Within r²SCAN, an O atom (bonded to 3 In and 1 Ga; 3.99 Å from the defect) at an O vacancy holding one H (charge +1; as H on metal; the missing O was bonded to 1 In and 2 Ga; nearest metals Ga at 1.9 Å, Ga at 2.1 Å, In at 2.3 Å, Zn at 2.8 Å and Zn at 3.1 Å) in InGaZnO4 in the amorphous state (remark: such values missed their lab check; a learned potential made the glass; includes a lasting rearrangement of the glass) is found to have a C_Q (e²qQ/h) of ¹⁷O of 3.54 MHz and a quadrupolar asymmetry of 0.32. Interstitial H next to interstitial O in alpha-quartz SiO2 in P3221 (charge 0, spin 1/2, about C1 symmetry, nucleus: Si with 4 O at 1.60 to 1.61 Å, 2.9 Å from the atom with the most spin) was studied in DD-PBE0 on HSE06 geometries, where its Voronoi atomic spin population ρ equals -0.002 electrons.